Computed values

Si₂CS₂ (space group I-4m2, tetragonal) by r2SCAN+D4 -> density 2.68 g cm⁻³
LiBi₂ (space group Pnnm, orthorhombic) by r²SCAN -> spectral bandwidth of optical hyperbolicity 0.26 eV, chroma 5, lightness index L* 81, CIELAB a* -5, b* component in CIE L*a*b* color space 0.0, minimum principal-axis plasma energy ħω_p,min 2.94 eV
Sc₃InTe₆ (space group R3, rhombohedral) by r²SCAN -> density 5.41 g cm⁻³, signed distance to the hull of all other phases (positive above) 70 meV/atom, cohesive energy Ec 3.94 eV atom⁻¹
15R-zinc sulfide (11-20) by r²SCAN -> surface formation energy 0.51 J/m²
Nb₂Ni (3 2 1) (space group I4/mcm, tetragonal), non-spin-polarized by r²SCAN -> surface formation energy 2.53 J/m²
CdAu2SnS4 (space group P-1) by HSEsol -> net magnetic moment μ 0.00 Bohr magnetons per atom
Cs₂LuGaO₄ (space group Cc, monoclinic) by r²SCAN -> bulk modulus K 30 GPa
Be2Ge3O8 (space group Pmn21) by Slack's formula on r2SCAN's elastic constants -> lattice thermal conductivity estimated with the Slack equation at 300 K 15.7 W/(m K)